low-density amorphous InGaZnO4 (5.53 g/cm³), O atom (bonded to 1 In, 1 Ga and 1 Zn; 3.92 Å from the defect) at interstitial H (charge -1; as a hydroxyl; nearest metals Ga at 2.4 Å, Zn at 2.5 Å, Ga at 2.7 Å, In at 2.9 Å and Zn at 3.0 Å) by r2SCAN meta-GGA (remark: such values missed their lab check; a learned potential made the glass; metals trap two of the electrons, and in HSE06 such forms are almost never as stable as charge +1; includes a lasting rearrangement of the glass) => ¹⁷O QCC (C_Q) 5.13 MHz, asymmetry parameter of the nuclear quadrupole interaction 0.48